- (10-11) Sn4As3 surface (space group R-3m, rhombohedral), t_film = 10.6 Å: MACE-MPA-0 (machine-learned potential) surface formation energy 0.39 J/m2
- (11-20) LiAlPI surface (space group R3m, rhombohedral), t_film = 6.3 Å: WC (remark: doubtful: it includes the strain energy of another functional's geometry) surface formation energy -0.21 J/m2
- β-Ag2Te (space group P21/c), (010) surface, 9.1 Å film: DFT-PBE surface formation energy 0.14 J/m2
- (110) cubic boron antimonide surface, t_film = 9.3 Å: PET-MAD-S 1.6 (machine-learned potential) surface formation energy 1.38 J/m2
- (0001) ilmenite-type zinc metatitanate surface, t_film = 13.8 Å: DFT-r2SCAN (remark: doubtful: it includes the strain energy of another functional's geometry) surface formation energy 0.75 J/m2
- In2SnSiO7 (space group Cm), (010) surface, 4.4 Å film: DFT-PBEsol surface formation energy 1.18 J/m2
- Cd2Hg2ZnS5 (space group Imm2), (100) surface, 8.1 Å film: Stillinger-Weber (force field) surface formation energy 0.85 J/m2
- (110) B33 ZrNi surface, t_film = 12.5 Å: PW91 surface formation energy 2.15 J/m2